First-principles data

L12 PdPt3, (111) surface plane, d_slab = 11.4 Å by PW91 -> E_vac − EF 5.61 eV
Fe5Ni (Cmmm), (010) surface plane, d_slab = 18.1 Å by GGA-PBE -> E_vac − EF 4.73 eV
MoIr (R-3m), (10-10) surface, 6.3 Å film by RPBE -> E_vac − EF 4.46 eV
hcp Fe, (0001) surface plane, d_slab = 3.8 Å by GGA-PBE (remark: doubtful) -> E_vac − EF 5.01 eV; vs experiment: Fe (Im-3m): work function 4.81 eV